Computed values

rev-vdW-DF2 run on CCHCO(ads) on Ru(10-15) (remark: this method missed its lab check) finished: formation energy w.r.t. CH₄(g) + H₂O(g) + H₂(g) = 2.95 eV
ωB97M-V//ωB97X-D3(BJ) run on gaseous TaCl5(SMe2), name: pentachloro(dimethyl sulfide)tantalum finished: S 3p character of the vertically ionized orbital = 66 %, Cl 3p character of the vertically ionized orbital = 21 %, H 1s character of the vertically ionized orbital = 8 %, RMS radius of the vertically ionized orbital = 2.1 Å
r²SCAN+rVV10 run on wurtzite AlN with Ca on 8.33% of the cation sites and Si on 8.33% of the cation sites, stress-free, one quasi-random Al40Ca4Si4N48 cell, uniform polarization reversal through the layered hexagonal structure (remark: this method missed its lab check; real films switch at far lower fields) finished: intrinsic coercive field for forward switching, from the steepest slope of the energy path = 33.1 MV/cm, backward-switching intrinsic Ec, from the steepest gradient of the energy–polarization path = 33.4 MV/cm
DFT (r2SCAN) run on polar orthorhombic (Pca21) HfO₂ with Ca on 3.12% of the cation sites and compensating vacancies on 1.56% of the O sites, (111) layer under equibiaxial strain of +1%, one Hf₃₁CaO₆₃ special quasi-random cell, domain-wall-free polarization reversal through the tetragonal phase (remark: not checked against measurements; the tetragonal structure is no minimum here, so the path may pass by others) finished: polarization switching barrier = 61.1 meV per formula unit, relative energy of the reversed state (initial state = 0, dopants not redistributed) = 13.2 meV per formula unit, c-axis spontaneous polarization, half the polarization change on switching = 45.6 μC/cm2
DFT (r2SCAN) run on orthorhombic Si1 Y1 (Cmcm), Si_Y–V_Y defect complex (remark: this method missed its lab check on diffusion in compounds; a lower path may exist) finished: migration barrier along the a axis = 1.57 eV, diffusion activation energy Q along the a axis, defect formation plus migration, stoichiometric composition at 300 °C = 6.11 eV, migration energy along a, referenced to the lowest-energy metastable state on the migration path = 1.45 eV, b-axis migration barrier = 1.65 eV, total diffusion barrier along the b axis including defect formation, at stoichiometry and 300 °C = 6.20 eV, b-direction migration barrier Em (reference: lowest metastable intermediate on the path) = 1.54 eV
DD-PBE0 run on N on O's site in amorphous In-Ga oxide (In:Ga = 1:1), at an O site originally bonded to Ga at 1.81 Å, In at 2.05 Å, In at 2.21 Å, Fermi level at the conduction band minimum, against ½N2 and ½O2 (remark: a learned potential made the glass; not checked against measurements, and a related check on crystals missed; a single hole may be bound too weakly; one site in one model) finished: E_f (q = 0) = 4.85 eV
DFT (r2SCAN) run on Ru at the Σ3 (111)[1-10] symmetric tilt grain boundary in fcc Rh, one solute atom per 0.75 nm² (remark: this method missed its lab check) finished: lowest segregation energy, referenced to a substitutional site in bulk Rh (negative values favour segregation) = -0.03 eV
r²SCAN with semicore states run on amorphous InGaZnO4 of low density (5.24 g/cm³), Ga atom (bonded to 4 O at 1.82 to 1.95 Å), defect-free, quenched sample 1 (remark: such values missed their lab check; a learned potential made the glass) finished: ⁷¹Ga quadrupolar coupling constant C_Q = 25.0 MHz
hybrid DFT (HSE06) run on Si, substitutional Al atom next to a substitutional Pt atom, charge 0, spin 1/2, about C1 symmetry, nucleus: Al with 3 Si at 2.43 to 2.45 Å and 1 Pt at 2.44 Å, part of the defect, 3.86 Å from the atom with the most spin (remark: the isotropic part lacks core polarization) finished: ²⁷Al principal hyperfine constant Aii (smallest in magnitude) = -13.7 MHz, intermediate-magnitude principal component of A(²⁷Al) = -14.9 MHz, largest-magnitude principal value of the ²⁷Al hyperfine tensor = -16.8 MHz
RPBE run on bcc-Ta Σ17(530) STGB ([001] tilt axis) (remark: not checked against measurements) finished: ideal work of separation = 3.42 J/m^2
ωB97M-V//ωB97X-D3(BJ) run on gas-phase dissociative ionization e⁻ + FeCpMe(CO) → FeMe(CO)⁺ + Cp + 2 e⁻ (remark: not checked against measurements) finished: thermodynamic energy threshold E_thr at 0 K = 10.23 eV
r²SCAN-D4//ωB97X-D3(BJ) run on gas-phase dissociative electron attachment e⁻ + Zr(SiMe3)Cl3 → ZrCl3⁻ + SiMe3 (remark: not checked against measurements; a ground state's spin is unsure) finished: thermodynamic energy threshold E_thr at 0 K = 0.98 eV